Simulation summary

Crystal & Space group & Functional & Remark & Formation enthalpy [eV/atom] \\
\hline
Gd₃Fe₃AlGa₂ & Amm2, No. 38 & PBEsol & doubtful & -0.2 \\